r²SCAN+rVV10 predicts that the reaction O-H* + Sn(tBu)(NMe2)3 → O-Sn(tBu)(NMe2)2* + HNMe2 (first ligand exchange) on hydroxylated α-Al2O3(0001), with 15.3 bridging OH per nm² (1.37 nm² cell) has a zero-point correction to the activation barrier (from the adsorbed state) of -0.06 eV, a zero-point correction to the transition-state energy (relative to the separated reactants) of -0.04 eV and a zero-point correction to the adsorption energy before reaction of 0.02 eV.

HSE gives a defect pair of a Ca-for-Zr substitution and H at an interstitial site in m-zirconia (charge 0, spin 1/2, about C1 symmetry, nucleus: Zr with 7 O at 2.07 to 2.23 Å, 3.56 Å from the atom with the most spin, mean of 2 alike) (remark: this charge is never the stable one; the isotropic part is numerically unsure by about 3 MHz; the isotropic part lacks core polarization) a principal ⁹¹Zr hyperfine value (smallest in size) of 3.10 MHz, a principal ⁹¹Zr hyperfine value (middle in size) of 4.56 MHz and a principal ⁹¹Zr hyperfine value (largest in size) of 4.86 MHz.

r²SCAN on r²SCAN+rVV10 geometries gives a surface N atom (bonded to 2 H and Hf, and to Hf of the adsorbate; donating an H bond to O; 0.6 Å above the adsorbate-free surface's top heavy atom) beside reacted Hf(NMe2)4 (turned into C8H25HfN4 (with H from the slab, on N and O)) on aminated (001)-oriented monoclinic HfO2 with surface densities of 3.8 nm⁻² for bridging NH2 and 3.8 nm⁻² for bridging OH (coverage 0.95 per nm²) (remark: the surface is metastable, as it has a lower form; other products may be lower) a Bader charge of N (ground state) of -1.45 e and a Bader charge of N (with the core hole, counting its charge) of -1.32 e.

LAK on r²SCAN geometries gives an In atom (bonded to 5 O; 3.66 Å from the defect) at an O vacancy holding one H (charge +1; as H on metal; the missing O was bonded to 2 In and 2 Ga; nearest metals Ga at 1.9 Å, Ga at 2.4 Å, In at 2.4 Å, In at 2.8 Å and In at 3.4 Å) in amorphous phase of In-Ga-Zn-O with 2:3:1 cation stoichiometry (remark: such values missed their lab check, which had only other elements; a learned potential made the glass) a quadrupole coupling C_Q of ¹¹⁵In of 192 MHz.

PBE0-D3(BJ)//ωB97X-D3(BJ) predicts that the gas-phase dissociative electron attachment e⁻ + NbCl4(OiPr) → NbCl3(OiPr) + Cl⁻ (remark: not checked against measurements) has a thermochemical threshold energy at 0 K of -0.31 eV.

r²SCAN gives a defect pair of H at an interstitial site and H at an interstitial site in rhombohedral perovskite lanthanum aluminate (charge 0, Ci symmetry, local vibrational mode: the 4th highest of 5, mainly a rattling of the whole H2 molecule) a harmonic wavenumber of 1011 cm-1.

r²SCAN predicts that amorphous indium tantalum oxide (In:Ta = 5:1 in atomic ratio) with interstitial hydrogen (charge -1, with H bonded to In at 1.96 Å, In at 2.01 Å, and 2.56 Å from the nearest O) (remark: a learned potential made the glass; this method's wavenumbers just missed their lab check) has a highest harmonic wavenumber of H of 1272 cm-1 and a Bader charge of H of -0.47 e.

GGA-PBEsol predicts that the band of the bend of OH bonded to Ge (the lower in wavenumber of 2 such; one mode per cell) at the reacting site after the step Ge-O-H* + Hf(NMe2)4 → Ge-O-Hf(NMe2)3* + HNMe2 (earlier: GeCl4 binds at O-H and loses Cl as HCl, then H2O replaces the grafted group's Cl with OH, releasing HCl (three times)) on α-cristobalite SiO2(101) with 4.9 single silanols per nm² (1.6 nm² cell) (remark: such values missed their lab check in r2SCAN+rVV10; the product may have lower forms) has a harmonic wavenumber of 1269 cm-1.